Computed values

Rb2MnGeCl6 [Fm-3m] by r²SCAN+U+rVV10 → energy separation to the next valence band of the same spin 0.50 eV
monoclinic AgBr6RbY [C2] by r²SCAN+rVV10 → energy separation to the next valence band of the same spin 0.23 eV
monoclinic As2BaCu2O8 [P21/c] by r2SCAN meta-GGA → energy separation to the next valence band of the same spin 0.00 eV
monoclinic F5GaMn [C2/c] by r²SCAN+U → energy separation to the next valence band of the same spin 0.73 eV
monoclinic NbO4Ti [C2/m] by r²SCAN+U → energy separation to the next valence band of the same spin 0.12 eV
orthorhombic CsO5PuSr2 [Immm] by r2SCAN meta-GGA → energy separation to the next valence band of the same spin 0.12 eV
orthorhombic Cl9K3Ti2 [Cmc21] by r²SCAN+U+rVV10 → energy separation to the next valence band of the same spin 0.07 eV
Cu2NiO3 [Pmmn] by r²SCAN+U → energy separation to the next valence band of the same spin 0.00 eV